Compound  Symmetry  Theory  Remark  Highest zone-center phonon [cm-1]
NaLi₂YP₂  P-3m1  DFT (PBEsol)  without LO-TO splitting  448
C9H8INO2S  P-1  rVV10  without LO-TO splitting  3052
Pt₅Cu₃  Cmmm  EAM (force field)  without LO-TO splitting  221
Cu2CdSiS2Se2  C2  PET-OMat-S (machine-learned potential)  without LO-TO splitting  462
Sr₃Al₂Sn₄  C2/m  r2SCAN meta-GGA  without LO-TO splitting  263
Zr₃PtNiCuAl₃  P-6  DFT (PBEsol)  without LO-TO splitting  347
FeIr₉Cu₂  P4/mmm  PET-OMat-S (machine-learned potential)  without LO-TO splitting  229
Ti3Nb2Ru3  Cmmm  PET-OMat-S (machine-learned potential)  without LO-TO splitting  277